Computed values

LaCaCu2Ga2 [P-3m1] | PET-OMAD-S (machine-learned potential) (remark: doubtful: it relaxed to a cell whose proportions differ from the given one's by over 8%) | lowest optical-branch frequency at the BZ center (negative for an imaginary mode): 69.72 cm⁻¹
hexagonal ordered Zr0.5Ti0.5 [P-6m2], 3/3 SL | DFT (PBEsol) | volumetric mass density: 5.902 g cm⁻³ | nearest-neighbor distance averaged over all atoms: 2.916 angstrom | lattice parameter a: 3.038 angstrom | unit cell dimension c: 14.69 angstrom | mean separation ⟨d⟩ between titanium and its 12 closest neighbors: 2.959 angstrom | mean separation ⟨d⟩ between zirconium and its 12 closest neighbors: 3.093 angstrom